DFT results

N vacancy plus H close to the interface between Si<sub>3</sub>N<sub>4</sub> and a polar face of Al<sub>0.25</sub>Ga<sub>0.75</sub>N, 1.2 Å into a-Si<sub>3</sub>N<sub>4</sub> from interface 1, where Si<sub>3</sub>N<sub>4</sub> meets the metal-polar (0001) face of Al<sub>0.25</sub>Ga<sub>0.75</sub>N; r²SCAN (remark: one site in one model; the defect moves or rebonds away from this site; not checked against measurements); E<sub>b</sub> (>0 bound) vs. interstitial H at 5.7 Å in a-Si<sub>3</sub>N<sub>4</sub>, E<sub>F</sub> = E<sub>CBM</sub>(Al<sub>0.25</sub>Ga<sub>0.75</sub>N) -0.36 eV